Within DFT-r2SCAN, Mg5PdAu6 (space group Immm) is found to have a nearest-neighbour Mg–Au distance of 2.75 Å and a nearest-neighbour Pd–Au distance of 2.87 Å.
Hf2IrSi2 (space group P4/mbm) was studied in DFT-r2SCAN, where its shortest Si–Si distance equals 2.38 Å, its nearest-neighbour Ir–Si distance equals 2.42 Å and its nearest-neighbour Hf–Si distance equals 2.71 Å.